Q: What does RPBE give for Pt diffusion in bulk hcp Ru (remark: the same calculation in r2SCAN missed its lab check)?
A: The Em of the substitutional Pt–Ru vacancy pair is 2.24 eV.